DFT results

ZrC (Fm-3m), interstitial Na by RPBE on r2SCAN geometries (remark: not checked against measurements) => E_sol(Na) vs. bulk Na 7.52 eV
transfer of one oxygen atom from adsorbed MoO(acac) to the Mo(321) surface to leave adsorbed Mo(acac), acac: acetylacetonate by optB88-vdW//rev-vdW-DF2 (remark: the same calculation in rev-vdW-DF2 missed its lab check) => forward activation barrier from the adsorbed reactant 0.88 eV
surface step Co(CO)₃(NO)(ads) → Co(CO)₂(NO)(ads) + CO(ads) on Al/Co-terminated CoAl(110) with a preadsorbed CH₃CH(CH₂)CH₃ coverage of 2.2 nm⁻², lateral cell area: 0.91 nm² by rev-vdW-DF2 (remark: this method missed its lab check on clean surfaces' barriers; the saddle is mainly another motion than the bond's breaking; the clean surface's value is doubtful; it binds differently on the clean surface) => transition-state energy relative to that on the clean surface, both referenced to the gas phase -0.20 eV
SiMe3(NMe2) adsorbed on bare Ge(111), with adatoms and rest atoms (2×2), 0.60 intact molecules per nm² by ωB97M-V//r2SCAN+rVV10 (remark: the same calculation in r2SCAN+rVV10 missed its lab check) => E_ad (negative values indicate attraction to the surface) -1.13 eV
a-SiO_x with x = 1.75 (simulation cell: Si₄₀O₇₀), reaction Si-Si + HCl → Si-Cl + H-Si of one molecule with one Si-Si bond, for cleavage of one 2.35 Å bond chosen for its low TS energy, with attack on Si bound to 3 O and 1 Si, the leaving-group Si joined to 3 O and 1 Si at 102°, 103° and 132° to the cleaved bond by r2SCAN+rVV10 (remark: the glass is a bond-switching model) => zero-point energy correction to the pre-reaction complex energy (relative to the free gas and the empty glass) 0.06 eV, change in zero-point energy on reaction (from the free molecule and the empty glass) 0.11 eV
SiO₂(101) (α-cristobalite, 4.9 F/nm²), etch step (*O)SiF3 + HF(g) + NH3(g) → *OH + NH3(g) + SiF4(g) (HF breaking the last Si-O back bond, with NH3 as the proton's relay; once the site has reacted with 2 HF), 1.63 nm² slab model by HSE06-D3(BJ)//r2SCAN+rVV10 with a ωB97M-V cluster correction (remark: r2SCAN+rVV10 missed its lab check on barriers; a barrierless path may exist; a higher saddle may lie on the way; the saddle covers only a later part of the step; the saddle covers only part of the step) => ΔE‡_rev (adsorbed products → TS) 0.02 eV
Al3 Ti1 (I4/mmm, No. 139), Cr dissolved, rich limits from the elemental reference phases or the onset of spontaneous vacancy formation, neglecting secondary compound phases by optB86b-vdW on r2SCAN geometries (remark: the same calculation in r2SCAN missed its lab check; this route is in doubt) => Q (V_Al mechanism, equilibrium, Ti-rich, from the most stable site) 2.54 eV, activation energy for Al-vacancy-mediated diffusion at equilibrium under Al-rich conditions, referenced to the most stable site 5.05 eV
an O vacancy near the interface of orthorhombic Hf0.5Zr0.5O2(100) on amorphous Al2O3, 1.9 Å into the amorphous Al2O3 from interface 2, at a site bonded to 3 Al, Fermi level at the VBM of orthorhombic Hf0.5Zr0.5O2, against O2 molecules by hybrid DFT (HSE06) (remark: one site in one model; a lower structure may be missing; not checked against measurements) => defect formation energy in charge state +2 -1.24 eV